| formula | space group | case | method | remark | result |
|---|---|---|---|---|---|
| c-Si | - | substitutional Ir dopant | DFT-HSE06 | unreliable, as a larger cell changes the relaxation energy greatly | relaxation energy (electron capture at charge +1) 0.20 eV |
| monoclinic HfO2 | P21/c | Si-for-Hf substitution adjacent to a C-for-O substitution, 4-coordinate O site, mean O–Hf bond length 2.20 Å, spin-only moments 0 μB (charge 0) and 1 μB (charge -1) | HISS | it has rearranged away from the named sites; one charge is never the lowest (negative U); a lower electronic state was found; such values missed their lab check | relaxation energy (charge 0, from the geometry of charge -1) 2.15 eV |
| corundum (Al2O3) | - | O vacancy adjacent to a C-for-Al substitution, N↑ − N↓ equivalent to 0 μB at q = +1 and 1 μB at q = 0, higher-lying local minimum at q = 0 | HISS | one charge is never the lowest (negative U); such values missed their lab check | relaxation energy (charge +1, from the geometry of charge 0) 1.77 eV; Huang Rhys factor (charge +1, from the geometry of charge 0) 21; effective phonon energy (charge +1, along the +1/0 configuration coordinate) 79 meV; relaxation energy (charge 0, from the geometry of charge +1) 1.67 eV; Huang Rhys factor (charge 0, from the geometry of charge +1) 22; effective phonon energy (charge 0, along the +1/0 configuration coordinate) 68 meV |
| 4H-CSi | P63mc | interstitial O atom adjacent to interstitial C, spin state with total moment 1 μB for defect charge +1 and 0 μB for defect charge 0 | DFT-HSE06 | such values missed their lab check | relaxation energy (charge +1, from the geometry of charge 0) 0.87 eV; Huang Rhys factor (charge +1, from the geometry of charge 0) 21; effective phonon energy (charge +1, along the +1/0 configuration coordinate) 39 meV; relaxation energy (charge 0, from the geometry of charge +1) 0.61 eV; Huang Rhys factor (charge 0, from the geometry of charge +1) 11; effective phonon energy (charge 0, along the +1/0 configuration coordinate) 52 meV |